Calculated properties

At the VASP (RPBE) level, Cu/Ni(111) under +1.5% strain at 160 °C and 100 Pa shows an energy change of the most favourable swap with the second atomic layer of 0.24 eV, an O + H barrier height of 1.07 eV, an E_a(OH + H) of 0.79 eV and a decimal logarithm of the time required for cleaning, in s of 2.13. According to PET-MAD, on a structure that it relaxed and DFT didn't, a (210) slab of ZrIrZn in Pnma has a C adsorption energy from a machine-learned potential (structure relaxed with the same potential) of 2.22 eV. According to DFT (PBE), the NH-bridged silicon dimer terminated by H2N (left) and NH2 (right) at a strain of −2% has a sum of the strain and steric energies of 0.39 eV per dimer and an IP of 3.34 eV. At the DFT (r2SCAN) level, PbSn(BO3)2 in R-3 shows a volumetric mass density of 6.08 g/cm³, an energy relative to the most stable decomposition products of -2 meV atom⁻¹ and a cohesive energy per atom of 5.70 eV atom⁻¹. At the r2SCAN+rVV10 level, a (110) slab of RaBeSe2 in C2/m (remark: perhaps lowered by a distortion) shows a surface energy of 0.40 J/m2. According to DFT (r2SCAN), Mg3Ga2AlB6 in P3m1 has a volumetric mass density of 3.72 g/cm³, an energy relative to the most stable decomposition products of 51 meV atom⁻¹, a cohesive energy per atom of 4.42 eV atom⁻¹ and an electronic DOS g(E_F) of 0.18 per eV per atom. According to a learned potential, on slabs that it relaxed and DFT didn't, ErAuH in R-3m (face: (0 0 1)) has a ⟨γ⟩_Wulff (MLIP-relaxed slabs, not DFT-relaxed) of 1.08 J/m2, a percentage area of the dominant form in the equilibrium habit, from slabs optimised with a machine-learned interatomic potential and not DFT of 33 %, a flatness of the Wulff polyhedron based on surface slabs relaxed only with a machine-learned force field of 1.01, an elongation of the Wulff polyhedron based on surface slabs relaxed by a machine-learned force field instead of DFT of 1, a sphericity Ψ of the Wulff construction from slabs optimized with a machine-learned interatomic potential and not with DFT of 0.93 and a Wulff area fraction of {001} from slabs relaxed with a machine-learned potential and not with DFT of 15 %. According to DFT (r2SCAN), interstitial H in Ra3Pd8 in R3m has a single-atom hydrogen binding energy in the host of 0.93 eV, a relaxation volume Ω_rel of an interstitial hydrogen atom of 3.0 Å3 and a Δμ_tot of the cell upon incorporation of a single H atom of 0.00 μ_B.